Calculated properties

optB88-vdW gives TaMoS3Se in P3m1 a density of states within about 0.4 eV of the Fermi level of 0.360 states/eV per atom.
r2SCAN meta-GGA gives MgZn5O6 (magnesium zinc oxide) in Cm, no. 8 a lattice constant a of 11.80 Å, a lattice constant b of 3.245 Å and a lattice constant c of 7.641 Å.